{"compound": "gaseous NbI5⁻", "system": "doublet, anion of: niobium pentaiodide", "method": "ωB97X-D3(BJ)", "center-to-ligand d_min(Nb–I) [Å]": 2.640, "center-to-ligand d_max(Nb–I) [Å]": 2.717, "smallest ∠(I–Nb–I) [degrees]": 89, "largest I–Nb–I bond angle [degrees]": 177}
{"compound": "gaseous NbI3", "system": "name: niobium triiodide", "method": "ωB97X-D3(BJ)", "center-to-ligand d_min(Nb–I) [Å]": 2.587, "center-to-ligand d_max(Nb–I) [Å]": 2.602, "smallest ∠(I–Nb–I) [degrees]": 113, "largest I–Nb–I bond angle [degrees]": 124}